Calculated properties

Compound	Symmetry	Method	Result
Ba2GeSi3O10	P21	r²SCAN	mean on site force constant (Ba) 86 N/m; mean on site force constant (Ge) 630 N/m; mean on site force constant (Si) 760 N/m; mean on site force constant (O) 324 N/m
BaSe3	P-42_1m, #113	r2SCAN+rVV10	mean on site force constant (Ba) 57 N/m; mean on site force constant (Se) 100 N/m
CaMg3O4	Pmmm, #47	r²SCAN	mean on site force constant (Ca) 242 N/m; mean on site force constant (Mg) 152 N/m; mean on site force constant (O) 171 N/m
Ca2Al(SO4)2ClF2·4H2O	I4/m	r²SCAN	mean on site force constant (F) 146 N/m